Task: estimate the harmonic transition-state theory on RPBE//rev-vdW-DF2 result for the surface reaction CH<sub>2</sub>CHCH<sub>2</sub>* → CH<sub>2</sub>CCH<sub>2</sub>* + H* on the Si-terminated MnP-type RhSi(011) surface (axes b < a < c).
Answer: log10 of the forward rate constant in s⁻¹ (200 °C) -1.3, log10 of the forward rate constant in s⁻¹ (300 °C) 1.1, log10 of the forward rate constant in s⁻¹ (400 °C) 2.8 and log10 of the backward rate constant in s⁻¹ (300 °C, per site at unit coverages) 6.5

Q: What does r2SCAN+rVV10 give for the (11-20)-plane 180° domain wall of wz-ZnSe (armchair-type inversion domain boundary, (0001) biaxial strain -3%)?
A: The mean bond length of Zn (inside a domain) is 2.412 Å, the mean bond length of Zn (at the wall) is 2.406 Å and the mean bond length of Zn (at the moving wall's transition state) is 2.398 Å.

Task: estimate the one-shot HSE06 on r2SCAN+rVV10 orbitals and geometries result for the 6-cation-layer free-standing (10-10) slab of hexagonal wurtzite ZnO (P63mc) (1 added O per 34 Å² on each face, bound as peroxide, 2×1 supercell) (remark: this method missed its lab check; the k-mesh can miss a band edge).
Answer: ionisation energy (from the bulk band edge, mean of both faces) 8.27 eV

Task: estimate the DFT-r2SCAN result for half-Heusler SnInLi (F-43m, cubic) (at the r2SCAN equilibrium geometry) (remark: its Fermi surface is small, so slight doping could change this greatly).
Answer: ballistic conductance per area (across the (001) plane) 0.0375 ×10¹⁵ S/m², ballistic conductance per area (across the (110) plane) 0.0364 ×10¹⁵ S/m² and ballistic conductance per area (across the (111) plane) 0.0350 ×10¹⁵ S/m²